DFT results

Compound	Space group	System	Theory	Remark	Result	measured
SrGeO4H2	I-42d	-	HSE	-	calculated direct gap Eg^dir 6.24 eV	-
DyNi4B	P6/mmm	-	r²SCAN	4f moments left out	net spin moment 0.00 μ_B/atom	saturation moment per atom = 1.25 μB
NaMn2GaO4	Pmn21	-	r²SCAN	-	E_form -1.96 eV per atom	-
HfOsP	P-62m	wavelength: 633, thickness: 10	r²SCAN, from the optical spectrum	-	Drude plasma energy ħω_p 3.24 eV	-
Cr3O2	Cccm	-	r²SCAN	-	maximum atomic magnetic moment μ_max 2.89 μB; net magnetization 0.00 T; unsigned degree of spin polarisation at EF 0.0 %; magnetic energy difference ΔE = E_other − EFM (lowest-energy other order) -261 meV per magnetic atom	-
MnFe6PtN2	P4/mmm	-	r²SCAN	-	maximum atomic magnetic moment μ_max 3.10 μB; magnetic energy difference ΔE = E_other − EFM (lowest-energy other order) 32 meV per magnetic atom	-
manganotapiolite (MnTa2O6)	-	-	r²SCAN	-	net spin moment 0.00 μ_B/atom	-
NaMn2FeO4	I-42m	-	r²SCAN	-	D_calc 4.07 g/cc; E_coh 4.79 eV per atom	-
BaMgGeO4	I-4	-	r²SCAN	-	D_calc 4.33 g/cc; decomposition energy (negative if stable) 85 meV/atom; E_coh 5.28 eV per atom	-
BaLuMgO2(BO3)	P4bm	-	r²SCAN	-	D_calc 6.63 g/cc; decomposition energy (negative if stable) 95 meV/atom; E_coh 6.31 eV per atom	-
ThOs3P2	P6/mmm	-	r²SCAN	-	average volume per atom 16.2 Å^3/atom	-
CaZn(CO3)2	I-42d	-	r²SCAN	-	E_form -1.95 eV per atom	-
Be4Co3S7	I-4m2	-	r²SCAN	-	D_calc 3.28 g/cc; decomposition energy (negative if stable) 22 meV/atom; E_coh 4.47 eV per atom	-
Mn4Ir2TlTe2	I4/mmm	-	r²SCAN	-	calculated electronic band gap 0.00 eV	-
Ruddlesden-Popper Ba2ZrO4	I4/mmm	-	HSE	-	calculated direct gap Eg^dir 4.79 eV	-
perovskite KCoF3	-	-	r²SCAN	-	calculated electronic band gap 1.83 eV	-
Ba2Co2O5	P4/mmm	-	r²SCAN	-	net spin moment 0.00 μ_B/atom	-
Y2Mn2GaSi	P4mm	-	GGA-PBE	-	average volume per atom 19.4 Å^3/atom	-
Be5Mn2Cr2S9	I-4m2	-	r²SCAN	-	E_form -1.08 eV per atom	-
LuZnPO	R-3m	-	r²SCAN	-	ε_misfit on Si(111) (best match with symmetry retained) 0.5 %; minimum matching area on Si(111) within 2% lattice mismatch 13 Å²; in-plane strain for the best simple symmetry-conserving match to the silicon (111) substrate 0.5 %; in-plane strain for the best simple epitaxial match to the silicon (111) substrate 0.5 %	-
Mg2NiCo2Se5	P-4m2	-	r²SCAN	-	D_calc 4.49 g/cc; decomposition energy (negative if stable) 73 meV/atom; E_coh 3.73 eV per atom; density of states at the Fermi level 0.13 per eV per atom	-
Zn2NiCo2Se5	C2221	-	r²SCAN	-	E_form -0.49 eV per atom	-
HfVOs2P2	P-62m	-	r²SCAN	-	D_calc 13.06 g/cc; decomposition energy (negative if stable) 49 meV/atom; E_coh 6.42 eV per atom	-
NdMnSiH	P4/nmm	-	r²SCAN	4f moments left out	maximum atomic magnetic moment μ_max 3.52 μB; net magnetization 0.00 T; unsigned degree of spin polarisation at EF 0.0 %; magnetic energy difference ΔE = E_other − EFM (lowest-energy other order) -219 meV per magnetic atom	-
MnCl	I4/mmm	-	r²SCAN+U+rVV10	-	E_form -0.79 eV per atom	-
CuAu-I-type MnPd	-	-	r²SCAN	-	minimum matching area on Si(111) within 2% lattice mismatch 77 Å²; in-plane strain for the best simple epitaxial match to the silicon (111) substrate 6.2 %	-
SrCo3O4	I-42m	-	r²SCAN	-	average volume per atom 12.2 Å^3/atom	-
MnP	Fm-3m	-	r²SCAN	-	net spin moment 1.93 μ_B/atom	MnP (Pnma): saturation moment per atom = 0.6 μB (low-temperature saturation value)
ZnMn2O4	I41/amd	-	r²SCAN	-	D_calc 5.28 g/cc; decomposition energy (negative if stable) -29 meV/atom; E_coh 4.75 eV per atom	density = 5.18 g/cm³ (hetaerolite, tetragonal, specific gravity of mineral)
Co9S8	Fm-3m	-	r²SCAN	the magnetic order is undecided	net spin moment 0.00 μ_B/atom	-
AlCrO3	R-3	-	r²SCAN+U	-	net spin moment 0.00 μ_B/atom	-
orthorhombic perovskite SrTcO3	Pnma	-	r²SCAN	-	calculated direct gap Eg^dir 1.44 eV	-